Computed values

BaAuAl2 (Cmcm) | r²SCAN | absorption of a small sphere in water (400 to 700 nm): 21 μm²/μm³ | absorption of a small sphere in water (700 to 1350 nm): 7.8 μm²/μm³
Mg3Rh2Zn4 (C2/m) | r²SCAN | nearest neighbours (Mg–Rh): 2.64 Å | nearest neighbours (Zn–Zn): 2.66 Å
Rb2HgNiF6 (Fm-3m) | r2SCAN+U | nearest neighbours (Ni–F): 2.01 Å | nearest neighbours (Hg–F): 2.29 Å | nearest neighbours (Rb–F): 3.04 Å
Ru2Zn3Sn2 (Pnma) | r²SCAN | states at the Fermi level: 0.26 per eV per atom